First-principles data

With hybrid DFT (HSE06), we obtain for V_O with 2 N substituting for 2 adjacent O, near the amorphous HfO$_{2}$/amorphous In$_{2}$O$_{3}$ interface (0.0 Å into the amorphous HfO2 from interface 1) (remark: one site in one model; a metastable level; the defect moves or rebonds away from this site; includes a wider rearrangement of the stack; this method missed its lab check) a transition level above valence band of amorphous In2O3 (+1/0) of 2.01 eV.